DFT results

bare TiN(100), tricarbonyl(1,3-cyclohexadiene)ruthenium adsorbed on a full inhibitor layer of trimethoxy(propyl)silane (bound by Si(nPr)(OMe)3 → SiC5H13O2* + CH3O*; 1.7 per nm²), 1.78 nm² cell by r²SCAN+rVV10 → shortest distance from the molecule's O to the surface's Ti 2.29 angstrom, height of the precursor's Ru relative to the undisturbed layer's topmost non-H atom 0.7 angstrom, q_Bader of the adsorbed molecule -0.09 e